Calculated properties

Calculations on LaPt2Ge2 (P4/nmm) (r2SCAN structure) with r²SCAN + Boltzmann transport with a constant mean free path (remark: not checked against measurements) yield a transverse Lorentz-force magnetoresistance Δρ/ρ (mean over three axes, B × MFP = 100 T nm) of 2.1 %, a transverse Lorentz-force magnetoresistance Δρ/ρ (mean over three axes, B × MFP = 1000 T nm) of 55 %, an orbital contribution to the longitudinal magnetoresistance at Bλ = 100 T nm, averaged over x, y and z of 0.61 % and an orbital contribution to the longitudinal magnetoresistance at Bλ = 1000 T nm, averaged over x, y and z of 12 %.
Calculations on calcium platinum silicide (CaPtSi) (P2₁/c, #14) (r2SCAN-relaxed structure, b < a < c) with r²SCAN + Boltzmann transport with a constant mean free path (remark: not checked against measurements) yield a transverse Lorentz-force magnetoresistance Δρ/ρ (mean over three axes, B × MFP = 100 T nm) of 1.3 %, a transverse Lorentz-force magnetoresistance Δρ/ρ (mean over three axes, B × MFP = 1000 T nm) of 60 %, an orbital contribution to the longitudinal magnetoresistance at Bλ = 100 T nm, averaged over x, y and z of 0.48 % and an orbital contribution to the longitudinal magnetoresistance at Bλ = 1000 T nm, averaged over x, y and z of 13 %.
Calculations on D023-ZrGa₃ (I4/mmm, #139) (geometry optimized at the r²SCAN level) with HSE06 + Boltzmann transport with a constant mean free path (remark: not checked against measurements) yield a transverse Lorentz-force magnetoresistance Δρ/ρ (mean over three axes, B × MFP = 100 T nm) of 1.2 %, a transverse Lorentz-force magnetoresistance Δρ/ρ (mean over three axes, B × MFP = 1000 T nm) of 40 %, an orbital contribution to the longitudinal magnetoresistance at Bλ = 100 T nm, averaged over x, y and z of 0.76 % and an orbital contribution to the longitudinal magnetoresistance at Bλ = 1000 T nm, averaged over x, y and z of 22 %.
With PBEsol + Boltzmann transport with a constant mean free path, we obtain for cesium copper selenide (CsCu₄Se₃) (P4/mmm, #123) (geometry optimized at the r²SCAN level) (remark: not checked against measurements) a transverse Lorentz-force magnetoresistance Δρ/ρ (mean over three axes, B × MFP = 100 T nm) of 1.2 %, a transverse Lorentz-force magnetoresistance Δρ/ρ (mean over three axes, B × MFP = 1000 T nm) of 39 %, an orbital contribution to the longitudinal magnetoresistance at Bλ = 100 T nm, averaged over x, y and z of 0.39 % and an orbital contribution to the longitudinal magnetoresistance at Bλ = 1000 T nm, averaged over x, y and z of 5.5 %.
Calculations on L21 Cu₂TiIn (geometry optimized at the r²SCAN level) with r²SCAN+SOC + Boltzmann transport with a constant mean free path (remark: not checked against measurements) yield a transverse Lorentz-force magnetoresistance Δρ/ρ (mean over three axes, B × MFP = 100 T nm) of 0.18 %, a transverse Lorentz-force magnetoresistance Δρ/ρ (mean over three axes, B × MFP = 1000 T nm) of 9.8 %, an orbital contribution to the longitudinal magnetoresistance at Bλ = 100 T nm, averaged over x, y and z of 0.26 % and an orbital contribution to the longitudinal magnetoresistance at Bλ = 1000 T nm, averaged over x, y and z of 13 %.
With PBEsol + Boltzmann transport with a constant mean free path, we obtain for rock-salt SnSb (Fm-3m) (r2SCAN structure) (remark: not checked against measurements; without dispersion, so weakly bound layers or chains may lie too far apart) a transverse Lorentz-force magnetoresistance Δρ/ρ (mean over three axes, B × MFP = 100 T nm) of 1.1 %, a transverse Lorentz-force magnetoresistance Δρ/ρ (mean over three axes, B × MFP = 1000 T nm) of 25 %, an orbital contribution to the longitudinal magnetoresistance at Bλ = 100 T nm, averaged over x, y and z of 0.22 % and an orbital contribution to the longitudinal magnetoresistance at Bλ = 1000 T nm, averaged over x, y and z of 6.6 %.
With r²SCAN + Boltzmann transport with a constant mean free path, we obtain for intermetallic La₂Au (Pnma, #62) (r2SCAN-relaxed structure, b < a < c) (remark: not checked against measurements) a transverse Lorentz-force magnetoresistance Δρ/ρ (mean over three axes, B × MFP = 100 T nm) of 2.5 %, a transverse Lorentz-force magnetoresistance Δρ/ρ (mean over three axes, B × MFP = 1000 T nm) of 56 %, an orbital contribution to the longitudinal magnetoresistance at Bλ = 100 T nm, averaged over x, y and z of 1.3 % and an orbital contribution to the longitudinal magnetoresistance at Bλ = 1000 T nm, averaged over x, y and z of 20 %.
Calculations on C16 Zr₂Rh (geometry optimized at the r²SCAN level) with PBEsol + Boltzmann transport with a constant mean free path (remark: not checked against measurements; the lattice has imaginary phonons at 295 K in one or more functionals) yield a transverse Lorentz-force magnetoresistance Δρ/ρ (mean over three axes, B × MFP = 100 T nm) of 2.4 %, a transverse Lorentz-force magnetoresistance Δρ/ρ (mean over three axes, B × MFP = 1000 T nm) of 61 %, an orbital contribution to the longitudinal magnetoresistance at Bλ = 100 T nm, averaged over x, y and z of 1.2 % and an orbital contribution to the longitudinal magnetoresistance at Bλ = 1000 T nm, averaged over x, y and z of 24 %.
With r²SCAN+SOC + Boltzmann transport with a constant mean free path, we obtain for L11 PtCu (geometry optimized at the r²SCAN level) (remark: not checked against measurements) a transverse Lorentz-force magnetoresistance Δρ/ρ (mean over three axes, B × MFP = 100 T nm) of 0.52 %, a transverse Lorentz-force magnetoresistance Δρ/ρ (mean over three axes, B × MFP = 1000 T nm) of 19 %, an orbital contribution to the longitudinal magnetoresistance at Bλ = 100 T nm, averaged over x, y and z of 0.085 % and an orbital contribution to the longitudinal magnetoresistance at Bλ = 1000 T nm, averaged over x, y and z of 3.2 %.
Calculations on intermetallic KAu₄Sn₂ (I4̄c2, #120) (geometry optimized at the r²SCAN level) with LAK + Boltzmann transport with a constant mean free path (remark: not checked against measurements) yield a transverse Lorentz-force magnetoresistance Δρ/ρ (mean over three axes, B × MFP = 100 T nm) of 4.7 %, a transverse Lorentz-force magnetoresistance Δρ/ρ (mean over three axes, B × MFP = 1000 T nm) of 84 %, an orbital contribution to the longitudinal magnetoresistance at Bλ = 100 T nm, averaged over x, y and z of 1.7 % and an orbital contribution to the longitudinal magnetoresistance at Bλ = 1000 T nm, averaged over x, y and z of 24 %.
With HSE06 + Boltzmann transport with a constant mean free path, we obtain for lutetium thallium carbide (Lu₃TlC) (Pm3̄m, #221) (geometry optimized at the r²SCAN level) (remark: not checked against measurements; its Fermi surface is small, so slight doping could change this greatly) a transverse Lorentz-force magnetoresistance Δρ/ρ (mean over three axes, B × MFP = 100 T nm) of 7.8 %, a transverse Lorentz-force magnetoresistance Δρ/ρ (mean over three axes, B × MFP = 1000 T nm) of 230 %, an orbital contribution to the longitudinal magnetoresistance at Bλ = 100 T nm, averaged over x, y and z of 2.2 % and an orbital contribution to the longitudinal magnetoresistance at Bλ = 1000 T nm, averaged over x, y and z of 17 %.
Calculations on LuPtIn (P-62m) (r2SCAN structure) with PBEsol + Boltzmann transport with a constant mean free path (remark: not checked against measurements) yield a transverse Lorentz-force magnetoresistance Δρ/ρ (mean over three axes, B × MFP = 100 T nm) of 3.1 %, a transverse Lorentz-force magnetoresistance Δρ/ρ (mean over three axes, B × MFP = 1000 T nm) of 54 %, an orbital contribution to the longitudinal magnetoresistance at Bλ = 100 T nm, averaged over x, y and z of 1.2 % and an orbital contribution to the longitudinal magnetoresistance at Bλ = 1000 T nm, averaged over x, y and z of 19 %.
With HSE06 + Boltzmann transport with a constant mean free path, we obtain for intermetallic BaAuSn₃ (I4mm, #107) (geometry optimized at the r²SCAN level) (remark: not checked against measurements) a transverse Lorentz-force magnetoresistance Δρ/ρ (mean over three axes, B × MFP = 100 T nm) of 1.2 %, a transverse Lorentz-force magnetoresistance Δρ/ρ (mean over three axes, B × MFP = 1000 T nm) of 22 %, an orbital contribution to the longitudinal magnetoresistance at Bλ = 100 T nm, averaged over x, y and z of 0.34 % and an orbital contribution to the longitudinal magnetoresistance at Bλ = 1000 T nm, averaged over x, y and z of 3.6 %.
With r²SCAN+SOC + Boltzmann transport with a constant mean free path, we obtain for intermetallic Ba₄Bi₃ (I4̄3d, #220) (geometry optimized at the r²SCAN level) (remark: not checked against measurements; without dispersion, so weakly bound layers or chains may lie too far apart) a transverse Lorentz-force magnetoresistance Δρ/ρ (mean over three axes, B × MFP = 100 T nm) of 3.3 %, a transverse Lorentz-force magnetoresistance Δρ/ρ (mean over three axes, B × MFP = 1000 T nm) of 63 %, an orbital contribution to the longitudinal magnetoresistance at Bλ = 100 T nm, averaged over x, y and z of 2.3 % and an orbital contribution to the longitudinal magnetoresistance at Bλ = 1000 T nm, averaged over x, y and z of 19 %.
With r²SCAN+SOC + Boltzmann transport with a constant mean free path, we obtain for NaAlGe (P4/nmm) (r2SCAN structure) (remark: not checked against measurements) a transverse Lorentz-force magnetoresistance Δρ/ρ (mean over three axes, B × MFP = 100 T nm) of 6.1 %, a transverse Lorentz-force magnetoresistance Δρ/ρ (mean over three axes, B × MFP = 1000 T nm) of 150 %, an orbital contribution to the longitudinal magnetoresistance at Bλ = 100 T nm, averaged over x, y and z of 1.9 % and an orbital contribution to the longitudinal magnetoresistance at Bλ = 1000 T nm, averaged over x, y and z of 11 %.
Calculations on scandium rhodium boride (ScRh₃B) (Pm3̄m, #221) (geometry optimized at the r²SCAN level) with LAK + Boltzmann transport with a constant mean free path (remark: not checked against measurements) yield a transverse Lorentz-force magnetoresistance Δρ/ρ (mean over three axes, B × MFP = 100 T nm) of 0.92 %, a transverse Lorentz-force magnetoresistance Δρ/ρ (mean over three axes, B × MFP = 1000 T nm) of 25 %, an orbital contribution to the longitudinal magnetoresistance at Bλ = 100 T nm, averaged over x, y and z of 0.78 % and an orbital contribution to the longitudinal magnetoresistance at Bλ = 1000 T nm, averaged over x, y and z of 20 %.
Calculations on magnesium rhodium arsenide (MgRh₆As₄) (P6̄m2, #187) (geometry optimized at the r²SCAN level) with LAK + Boltzmann transport with a constant mean free path (remark: not checked against measurements) yield a transverse Lorentz-force magnetoresistance Δρ/ρ (mean over three axes, B × MFP = 100 T nm) of 3.3 %, a transverse Lorentz-force magnetoresistance Δρ/ρ (mean over three axes, B × MFP = 1000 T nm) of 78 %, an orbital contribution to the longitudinal magnetoresistance at Bλ = 100 T nm, averaged over x, y and z of 2.0 % and an orbital contribution to the longitudinal magnetoresistance at Bλ = 1000 T nm, averaged over x, y and z of 26 %.
With HSE06 + Boltzmann transport with a constant mean free path, we obtain for lutetium nickel boride (LuNi₄B) (P6/mmm, #191) (geometry optimized at the r²SCAN level) (remark: not checked against measurements) a transverse Lorentz-force magnetoresistance Δρ/ρ (mean over three axes, B × MFP = 100 T nm) of 2.2 %, a transverse Lorentz-force magnetoresistance Δρ/ρ (mean over three axes, B × MFP = 1000 T nm) of 46 %, an orbital contribution to the longitudinal magnetoresistance at Bλ = 100 T nm, averaged over x, y and z of 1.1 % and an orbital contribution to the longitudinal magnetoresistance at Bλ = 1000 T nm, averaged over x, y and z of 21 %.
With r²SCAN + Boltzmann transport with a constant mean free path, we obtain for ThSi2-type YSi₂ (geometry optimized at the r²SCAN level) (remark: not checked against measurements) a transverse Lorentz-force magnetoresistance Δρ/ρ (mean over three axes, B × MFP = 100 T nm) of 2.1 %, a transverse Lorentz-force magnetoresistance Δρ/ρ (mean over three axes, B × MFP = 1000 T nm) of 66 %, an orbital contribution to the longitudinal magnetoresistance at Bλ = 100 T nm, averaged over x, y and z of 1.4 % and an orbital contribution to the longitudinal magnetoresistance at Bλ = 1000 T nm, averaged over x, y and z of 28 %.
With r²SCAN+SOC + Boltzmann transport with a constant mean free path, we obtain for molybdenum boride (MoB) (I4₁/amd, #141) (geometry optimized at the r²SCAN level) (remark: not checked against measurements) a transverse Lorentz-force magnetoresistance Δρ/ρ (mean over three axes, B × MFP = 100 T nm) of 1.1 %, a transverse Lorentz-force magnetoresistance Δρ/ρ (mean over three axes, B × MFP = 1000 T nm) of 38 %, an orbital contribution to the longitudinal magnetoresistance at Bλ = 100 T nm, averaged over x, y and z of 0.59 % and an orbital contribution to the longitudinal magnetoresistance at Bλ = 1000 T nm, averaged over x, y and z of 17 %.
With LAK + Boltzmann transport with a constant mean free path, we obtain for intermetallic BaZn₂Sn₂ (P4/nmm, #129) (geometry optimized at the r²SCAN level) (remark: not checked against measurements) a transverse Lorentz-force magnetoresistance Δρ/ρ (mean over three axes, B × MFP = 100 T nm) of 4.7 %, a transverse Lorentz-force magnetoresistance Δρ/ρ (mean over three axes, B × MFP = 1000 T nm) of 110 %, an orbital contribution to the longitudinal magnetoresistance at Bλ = 100 T nm, averaged over x, y and z of 2.5 % and an orbital contribution to the longitudinal magnetoresistance at Bλ = 1000 T nm, averaged over x, y and z of 19 %.
Calculations on rock-salt LaSb (Fm3̄m, #225) (geometry optimized at the r²SCAN level) with PBEsol + Boltzmann transport with a constant mean free path (remark: not checked against measurements; without dispersion, so weakly bound layers or chains may lie too far apart) yield a transverse Lorentz-force magnetoresistance Δρ/ρ (mean over three axes, B × MFP = 100 T nm) of 3.8 %, a transverse Lorentz-force magnetoresistance Δρ/ρ (mean over three axes, B × MFP = 1000 T nm) of 150 %, an orbital contribution to the longitudinal magnetoresistance at Bλ = 100 T nm, averaged over x, y and z of 0.36 % and an orbital contribution to the longitudinal magnetoresistance at Bλ = 1000 T nm, averaged over x, y and z of 2.9 %.
Calculations on ZrIrSn (P-62m) (r2SCAN structure) with HSE06 + Boltzmann transport with a constant mean free path (remark: not checked against measurements) yield a transverse Lorentz-force magnetoresistance Δρ/ρ (mean over three axes, B × MFP = 100 T nm) of 0.60 %, a transverse Lorentz-force magnetoresistance Δρ/ρ (mean over three axes, B × MFP = 1000 T nm) of 42 %, an orbital contribution to the longitudinal magnetoresistance at Bλ = 100 T nm, averaged over x, y and z of 0.19 % and an orbital contribution to the longitudinal magnetoresistance at Bλ = 1000 T nm, averaged over x, y and z of 6.7 %.
Calculations on CrB4 (Pnnm) (r2SCAN structure, axes c < a < b) with LAK + Boltzmann transport with a constant mean free path (remark: not checked against measurements) yield a transverse Lorentz-force magnetoresistance Δρ/ρ (mean over three axes, B × MFP = 100 T nm) of 1.9 %, a transverse Lorentz-force magnetoresistance Δρ/ρ (mean over three axes, B × MFP = 1000 T nm) of 67 %, an orbital contribution to the longitudinal magnetoresistance at Bλ = 100 T nm, averaged over x, y and z of 0.96 % and an orbital contribution to the longitudinal magnetoresistance at Bλ = 1000 T nm, averaged over x, y and z of 19 %.
With LAK + Boltzmann transport with a constant mean free path, we obtain for indium tantalum selenide (InTaSe₂) (P6̄m2, #187) (geometry optimized at the r²SCAN level) (remark: not checked against measurements; the lattice has imaginary phonons at 295 K in one or more functionals) a transverse Lorentz-force magnetoresistance Δρ/ρ (mean over three axes, B × MFP = 100 T nm) of 1.1 %, a transverse Lorentz-force magnetoresistance Δρ/ρ (mean over three axes, B × MFP = 1000 T nm) of 34 %, an orbital contribution to the longitudinal magnetoresistance at Bλ = 100 T nm, averaged over x, y and z of 0.33 % and an orbital contribution to the longitudinal magnetoresistance at Bλ = 1000 T nm, averaged over x, y and z of 5.9 %.
Calculations on tungsten nickel phosphide (WNiP₂) (P6₃/mmc, #194) (geometry optimized at the r²SCAN level) with r²SCAN+SOC + Boltzmann transport with a constant mean free path (remark: not checked against measurements) yield a transverse Lorentz-force magnetoresistance Δρ/ρ (mean over three axes, B × MFP = 100 T nm) of 1.2 %, a transverse Lorentz-force magnetoresistance Δρ/ρ (mean over three axes, B × MFP = 1000 T nm) of 58 %, an orbital contribution to the longitudinal magnetoresistance at Bλ = 100 T nm, averaged over x, y and z of 0.52 % and an orbital contribution to the longitudinal magnetoresistance at Bλ = 1000 T nm, averaged over x, y and z of 14 %.
Calculations on intermetallic CaCu₅ (P6/mmm, #191) (geometry optimized at the r²SCAN level) with r²SCAN + Boltzmann transport with a constant mean free path (remark: not checked against measurements) yield a transverse Lorentz-force magnetoresistance Δρ/ρ (mean over three axes, B × MFP = 100 T nm) of 3.0 %, a transverse Lorentz-force magnetoresistance Δρ/ρ (mean over three axes, B × MFP = 1000 T nm) of 56 %, an orbital contribution to the longitudinal magnetoresistance at Bλ = 100 T nm, averaged over x, y and z of 1.4 % and an orbital contribution to the longitudinal magnetoresistance at Bλ = 1000 T nm, averaged over x, y and z of 23 %.
Calculations on YCoGe2 (Cmcm) (r2SCAN structure, axes c < a < b) with PBEsol + Boltzmann transport with a constant mean free path (remark: not checked against measurements) yield a transverse Lorentz-force magnetoresistance Δρ/ρ (mean over three axes, B × MFP = 100 T nm) of 1.6 %, a transverse Lorentz-force magnetoresistance Δρ/ρ (mean over three axes, B × MFP = 1000 T nm) of 39 %, an orbital contribution to the longitudinal magnetoresistance at Bλ = 100 T nm, averaged over x, y and z of 0.79 % and an orbital contribution to the longitudinal magnetoresistance at Bλ = 1000 T nm, averaged over x, y and z of 18 %.
With LAK + Boltzmann transport with a constant mean free path, we obtain for Ta₄AlC₃ MAX phase (geometry optimized at the r²SCAN level) (remark: not checked against measurements) a transverse Lorentz-force magnetoresistance Δρ/ρ (mean over three axes, B × MFP = 100 T nm) of 2.6 %, a transverse Lorentz-force magnetoresistance Δρ/ρ (mean over three axes, B × MFP = 1000 T nm) of 53 %, an orbital contribution to the longitudinal magnetoresistance at Bλ = 100 T nm, averaged over x, y and z of 1.2 % and an orbital contribution to the longitudinal magnetoresistance at Bλ = 1000 T nm, averaged over x, y and z of 18 %.
With r²SCAN + Boltzmann transport with a constant mean free path, we obtain for EuGe2-type CaSi₂ (geometry optimized at the r²SCAN level) (remark: not checked against measurements) a transverse Lorentz-force magnetoresistance Δρ/ρ (mean over three axes, B × MFP = 100 T nm) of 0.74 %, a transverse Lorentz-force magnetoresistance Δρ/ρ (mean over three axes, B × MFP = 1000 T nm) of 40 %, an orbital contribution to the longitudinal magnetoresistance at Bλ = 100 T nm, averaged over x, y and z of 0.21 % and an orbital contribution to the longitudinal magnetoresistance at Bλ = 1000 T nm, averaged over x, y and z of 8.4 %.
Calculations on D022 NbPd₃ (I4/mmm, #139) (geometry optimized at the r²SCAN level) with r²SCAN+SOC + Boltzmann transport with a constant mean free path (remark: not checked against measurements) yield a transverse Lorentz-force magnetoresistance Δρ/ρ (mean over three axes, B × MFP = 100 T nm) of 0.39 %, a transverse Lorentz-force magnetoresistance Δρ/ρ (mean over three axes, B × MFP = 1000 T nm) of 22 %, an orbital contribution to the longitudinal magnetoresistance at Bλ = 100 T nm, averaged over x, y and z of 0.19 % and an orbital contribution to the longitudinal magnetoresistance at Bλ = 1000 T nm, averaged over x, y and z of 12 %.
With r²SCAN+SOC + Boltzmann transport with a constant mean free path, we obtain for intermetallic LaNi₂In (Pmma, #51) (r2SCAN-relaxed structure, b < a < c) (remark: not checked against measurements) a transverse Lorentz-force magnetoresistance Δρ/ρ (mean over three axes, B × MFP = 100 T nm) of 2.3 %, a transverse Lorentz-force magnetoresistance Δρ/ρ (mean over three axes, B × MFP = 1000 T nm) of 56 %, an orbital contribution to the longitudinal magnetoresistance at Bλ = 100 T nm, averaged over x, y and z of 0.91 % and an orbital contribution to the longitudinal magnetoresistance at Bλ = 1000 T nm, averaged over x, y and z of 17 %.